DFT results

Task: estimate the r2SCAN+rVV10 and r2SCAN result for AsBaMgPSr [Cmc21].
Answer: maximum longitudinal piezoelectric coefficient e33* 0.69 C/m2, largest longitudinal piezoelectric charge coefficient 20.9 pC/N, highest shear-mode piezoelectric charge coefficient 28.8 pC/N, absolute value of the hydrostatic piezoelectric modulus dh 6.6 pC/N, longitudinal g_max 138 mV m/N and highest electromechanical coupling constant K² (thickness mode) 6.4 %

Q: What does r²SCAN give for Al3N4Y [Cm]?
A: The maximum longitudinal piezoelectric coefficient e33* is 1.49 C/m2, the largest longitudinal piezoelectric charge coefficient is 13.5 pC/N, the highest shear-mode piezoelectric charge coefficient is 24.4 pC/N, the absolute value of the hydrostatic piezoelectric modulus dh is 1.8 pC/N, the longitudinal g_max is 108 mV m/N and the highest electromechanical coupling constant K² (thickness mode) is 8.7 %.

Q: What does r²SCAN give for ordered Cd0.5Zn0.5O [Pmn21]?
A: The maximum longitudinal piezoelectric coefficient e33* is 1.14 C/m2, the largest longitudinal piezoelectric charge coefficient is 14.6 pC/N, the highest shear-mode piezoelectric charge coefficient is 24.9 pC/N, the absolute value of the hydrostatic piezoelectric modulus dh is 2.3 pC/N, the longitudinal g_max is 116 mV m/N and the highest electromechanical coupling constant K² (thickness mode) is 6.8 %.

Q: What does r2SCAN+rVV10 and r2SCAN give for CrCu2S4 [P-42m]?
A: The maximum longitudinal piezoelectric coefficient e33* is 0.11 C/m2, the largest longitudinal piezoelectric charge coefficient is 4.7 pC/N, the highest shear-mode piezoelectric charge coefficient is 8.7 pC/N, the absolute value of the hydrostatic piezoelectric modulus dh is 0.0 pC/N, the longitudinal g_max is 62.6 mV m/N and the highest electromechanical coupling constant K² (thickness mode) is 0.4 %.

Task: estimate the r²SCAN result for BeS2Zn [P-4m2].
Answer: maximum longitudinal piezoelectric coefficient e33* 0.03 C/m2, largest longitudinal piezoelectric charge coefficient 0.2 pC/N, highest shear-mode piezoelectric charge coefficient 0.5 pC/N, absolute value of the hydrostatic piezoelectric modulus dh 0.0 pC/N, longitudinal g_max 3.4 mV m/N and highest electromechanical coupling constant K² (thickness mode) 0.0 %

Q: What does r2SCAN+U and HSE06 give for FeO6WZn2 [P1]?
A: The maximum longitudinal piezoelectric coefficient e33* is 1.22 C/m2, the largest longitudinal piezoelectric charge coefficient is 8.8 pC/N, the highest shear-mode piezoelectric charge coefficient is 14.0 pC/N, the absolute value of the hydrostatic piezoelectric modulus dh is 1.9 pC/N, the longitudinal g_max is 27.5 mV m/N and the highest electromechanical coupling constant K² (thickness mode) is 1.9 %.

Task: estimate the r2SCAN+rVV10 and r2SCAN result for Ga2S3 (gallium(III) sulfide) [Cm].
Answer: maximum longitudinal piezoelectric coefficient e33* 0.36 C/m2, largest longitudinal piezoelectric charge coefficient 7.5 pC/N, highest shear-mode piezoelectric charge coefficient 14.8 pC/N, absolute value of the hydrostatic piezoelectric modulus dh 2.9 pC/N, longitudinal g_max 113 mV m/N and highest electromechanical coupling constant K² (thickness mode) 3.2 %

Q: What does r²SCAN give for As6Ba2O11 [P1]?
A: The maximum longitudinal piezoelectric coefficient e33* is 0.86 C/m2 and the longitudinal g_max is 256 mV m/N.